First-principles data

compound	symmetry	system	theory	remark	result
Al2GaPAs2	I-4m2, No. 119	-2% uniaxial strain parallel to [001]	r²SCAN	-	atomic volume 21.8 Å^3/atom
RbLiZrF6	P312	-	HSE06	-	minimum optical phonon frequency ω_min at the Γ point (imaginary modes negative) 61.59 cm-1
ZnMg3O4	Pm-3m, No. 221	-4.5% uniaxial strain parallel to [111]	r²SCAN	-	unit-cell parameter a 4.184 Å; theoretical density 4.595 g/cm^3; average nearest-neighbor distance 2.092 Å; minimum distance from Zn to its nearest neighbors 2.092 Å; longest center-to-vertex distance in the Zn coordination polyhedron 2.092 Å; ⟨ε⊥⟩ 0.980 %
Ga3AlInPAs4	Cm, No. 8	-	PET-OMAD-S (machine-learned potential)	-	bulk elastic modulus 64 GPa
GaPt2CaSr	C2, No. 5	-	r²SCAN	-	density of states within about 0.4 eV of the Fermi energy 0.397 states/eV per atom; highest Γ-point phonon frequency of the simulation cell 218.2 cm-1; energy of mixing ΔE_mix (reference states: Ca2Pt2Ga and Sr2Pt2Ga, both in space group Immm) 9.985 meV/atom
RbIF6	R-3, No. 148	in the CsIF6 lattice	HSE06+BSE	-	electron–hole binding energy of the lowest direct excitonic state 2.492 eV; lowest bright exciton energy 2.648 eV; BSE refractive index at 589 nm 1.741
La6AsP2Sb3	C2/m, No. 12	-	PBEsol	-	atomic volume 30.3 Å^3/atom
TaLaN2O	Pmc2_1, No. 26	-	PET-OMat-S (machine-learned potential)	without LO-TO splitting	highest optical phonon frequency at Γ 901 cm-1